DFT results

| Compound | Symmetry | Functional | Density of electronic states at ε<sub>F</sub> [per eV per atom] |
|---|---|---|---|
| Ba<sub>2</sub>GaSi | Amm2 | r2SCAN meta-GGA | 0.49 |